DFT results

| formula | symmetry | theory | theoretical band gap [eV] | experiment |
|---|---|---|---|---|
| cubic TlF (thallium monofluoride) | No. 221 | r2SCAN+rVV10 | 1.44 | - |
| SrAl4O7 | C2/c | DD-r2SCANH with spin-orbit coupling | 7.78 | SrAl4O7 (C2/c): optical gap 5.11 eV (powder, doped with 15% Dy3+, combustion synthesis, UV absorption) |
| tetragonal SrMg4Hg3Si8P16 | No. 82 | r2SCANh | 2.11 | - |
| LaBi3O4Br4 | Amm2 | HSE | 3.15 | - |
| rhombohedral BaSr2(AsO4)2 | No. 166 | HSE | 6.10 | - |
| tetragonal Ba4OF6 | No. 137 | HSE | 5.03 | - |
| Nb9O21(AsO4) | C2 | HSE | 3.75 | - |
| orthorhombic Ba2AsS3I | No. 62 | HSE | 3.41 | - |
| monoclinic tantalum niobium oxide (TaNbO4) | No. 12 | QSGW | 1.53 | - |
| tetragonal Bi2O2Se (bismuth oxyselenide) | No. 139 | HSE06 with spin-orbit coupling | 0.85 | - |
| rhombohedral Sr3Al2O6 (tristrontium aluminate) | No. 166 | G0W0 with spin-orbit coupling | 5.99 | Sr3Al2O6 (Pa-3): band gap 6.3 eV |
| LuSeBr | Pmmn | DD-r2SCANH with spin-orbit coupling | 3.67 | - |